Computed values

| crystal | symmetry | method | net magnetization [μB per atom] |
|---|---|---|---|
| Zn3In2F8 | C2/m, no. 12 | r²SCAN+rVV10 | 0.00 |
| KTiOF3 | R3, no. 146 | DFT-HSE06 | 0.00 |
| Zn2AlSbTe2 | Cc, no. 9 | r²SCAN+rVV10 | 0.00 |
| LaSi2 | P4332 | DFT-r2SCAN | 0.00 |